Within rSCAN, MoTa2NbC4 (Cmm2, #35) is found to have a density of states within about 0.2 eV of the Fermi level of 0.674 states/eV per atom.